1. amorphous InGaZnO4, O atom (bonded to 1 In, 2 Ga and 1 Zn; 2.72 Å from the defect) at an O vacancy (charge 0; the missing O was bonded to 2 Ga and 1 Zn; nearest metals Ga at 1.6 Å, Ga at 1.6 Å, Zn at 2.0 Å, Zn at 3.8 Å and In at 3.8 Å): DFT (r2SCAN) (remark: such values missed their lab check; a learned potential made the glass) ¹⁷O quadrupolar coupling constant C_Q 3.90 MHz, electric-field-gradient (EFG) asymmetry η 0.82
2. α-cristobalite SiO2(101) with 4.9 Q³ silanols/nm², O atom (in CH3O3S; bonded to S; accepting 2 H bonds from O) of the adsorbed product of the step OH* + MeSO3H → O3SMe* + H2O, at a coverage of 0.61/nm²: r2SCAN on r2SCAN+rVV10 geometries (remark: the product may have lower forms) ground-state QTAIM charge of O -1.36 e, Bader atomic charge q(O) in the core-hole final state, hole charge counted -0.76 e, increase in the adsorbate's Bader electron population with the core hole (an overestimate of the charge transfer) 0.11
3. elementary step CH2CNHCH2* + * → CH2CNHCH* + H* on Ru(0001): r2SCAN+rVV10//rev-vdW-DF2 (remark: not checked against measurements) reaction energy for separately adsorbed reactants and products -0.20 eV